Calculated properties

MgYAg$_2$ (P6$_3$/mmc) was studied in SOGGA11, where its heat of formation equals -0.3 eV atom⁻¹.

Zr$_3$Ti$_2$VPd$_2$ (C2) was studied in PET-OMat-S (machine-learned potential), where its heat of formation equals -0.2 eV atom⁻¹.

Within PBEsol, NpSb (P4/mmm) is found to have a heat of formation of 0.0 eV atom⁻¹.

BeHgZn2Te2Se2 (P1) was studied in HSE06, where its heat of formation equals -0.6 eV atom⁻¹.

Within GAM, Zr$_6$Mo (R-3) (remark: doubtful: it includes the strain energy of another functional's geometry) is found to have a heat of formation of 0.1 eV atom⁻¹.

FeS$_6$F$_2$ (P-1) (spins ferromagnetic) was studied in LDA (remark: doubtful: it includes the strain energy of another functional's geometry), where its heat of formation equals -0.8 eV atom⁻¹.

Hf$_5$Cd$_3$ (P4/mmm) was studied in N12, where its heat of formation equals -0.1 eV atom⁻¹.

Within rVV10, MgHf$_3$Ir$_2$NiIn$_2$ (Amm2) (remark: doubtful: it includes the strain energy of another functional's geometry) is found to have a heat of formation of -0.5 eV atom⁻¹.

C16H8F2N2Se2 (P21/c) was studied in HSE06+D3(BJ) (remark: doubtful: it includes the strain energy of another functional's geometry), where its heat of formation equals -0.1 eV atom⁻¹.

Within MS1, Hf$_2$Ti$_2$SnS$_{10}$ (C2/m) (remark: doubtful: it includes the strain energy of another functional's geometry) is found to have a heat of formation of -1.3 eV atom⁻¹.

Within LDA, MoSSe3V (P3m1) (remark: doubtful: it includes the strain energy of another functional's geometry) is found to have a heat of formation of -0.7 eV atom⁻¹.

ordered ZrS$_{1.2}$Te$_{0.8}$ (P3m1) was studied in LDA (remark: doubtful: it includes the strain energy of another functional's geometry), where its heat of formation equals -1.5 eV atom⁻¹.

Within SevenNet-0 (machine-learned potential), Mn2Fe2Co3 (R3m) is found to have a heat of formation of 0.0 eV atom⁻¹.

Within PBEsol, MgAg$_2$GeSe$_4$ (I-42m) is found to have a heat of formation of -0.4 eV atom⁻¹.

Within HSE06, Rb$_2$KCu$_3$P$_2$ (R-3m) is found to have a heat of formation of -0.4 eV atom⁻¹.

Within optPBE-vdW, TaTiNbMo5 (I4mm) is found to have a heat of formation of -0.1 eV atom⁻¹.

double perovskite Ba2ScTaO6 (Fm-3m) was studied in r2SCAN, where its heat of formation equals -3.5 eV atom⁻¹.

BaTiPb$_2$O$_6$ (P4mm) was studied in HSE06, where its heat of formation equals -2.1 eV atom⁻¹.

In$_3$Bi$_6$SbAs$_2$ (C2/m) was studied in vdW-DF2, where its heat of formation equals 0.1 eV atom⁻¹.

InB$_3$P$_4$ (P-4m2) was studied in PBEsol, where its heat of formation equals -0.1 eV atom⁻¹.

Within r2SCAN, AuAsO$_4$ (C2/c) (remark: doubtful: two programs disagree under PBEsol) is found to have a heat of formation of -0.8 eV atom⁻¹.

Within MACE-MPA-0 (machine-learned potential), BiSc3O6 (R-3) is found to have a heat of formation of -3.0 eV atom⁻¹.

Within HSE06, HfPdPtAl (F-43m) is found to have a heat of formation of -1.1 eV atom⁻¹.

PtCu$_2$ (P-3m1) was studied in LAK, where its heat of formation equals -0.1 eV atom⁻¹.